First-principles data

| Compound | Symmetry | Case | Method | Remark | ¹⁸¹Ta anisotropic hyperfine parameter b (A∥ = a + 2b) [MHz] |
|---|---|---|---|---|---|
| hafnium oxide (HfO2) | Pca21 | scandium atom occupying a hafnium lattice site adjacent to a tantalum atom occupying a hafnium lattice site (Sc_Hf–Ta_Hf), charge +1, spin 1/2, about C1 symmetry, nucleus: Ta with 7 O at 1.89 to 2.21 Å, part of the defect, 3.48 Å from the atom with the most spin | r²SCAN on HSE06 geometries | transition-metal guests' couplings missed their lab check; the electron may be partly the host's own; the isotropic part lacks core polarization; in a test radical the isotropic part was over 25% off the all-electron value | 0.12 |
| monoclinic ZrO2 | P21/c | Ge on Zr's site next to Ta on Zr's site, charge 0, spin 1/2, about C1 symmetry, nucleus: Ta with 7 O at 1.96 to 2.25 Å, part of the defect, 3.89 Å from the atom with the most spin | PBEsol on HSE06 geometries | transition-metal guests' couplings missed their lab check; this charge is never the stable one; the isotropic part lacks core polarization | 1.23 |
| ordered Hf0.5Zr0.5O2 | Pc | strontium atom occupying a hafnium lattice site adjacent to a tantalum atom occupying a hafnium lattice site (Sr_Hf–Ta_Hf), polar orthorhombic phase, Hf and Zr in alternate (001) planes, charge 0, spin 1/2, about C1 symmetry, nucleus: Ta with 7 O at 1.85 to 2.28 Å, part of the defect, 3.74 Å from the atom with the most spin | PBEsol on HSE06 geometries | transition-metal guests' couplings missed their lab check; this charge is never the stable one; the isotropic part lacks core polarization | 0.08 |